Simulation summary

When Zr$_3$W$_3$Ge$_2$Si (P-62m, #189) is calculated with HSE06, the cell volume per atom is 17 A^3/atom. We ran r²SCAN on Si$_2$Ge$_3$C (Imm2, #44) and found that its cell volume per atom is 18 A^3/atom. When Ca$_2$Cu$_2$NAs (P-6m2, #187) is calculated with HISS, the cell volume per atom is 17 A^3/atom. We ran SevenNet-0 (machine-learned potential) on MnCoB (Ima2, #46) and found that its cell volume per atom is 9 A^3/atom.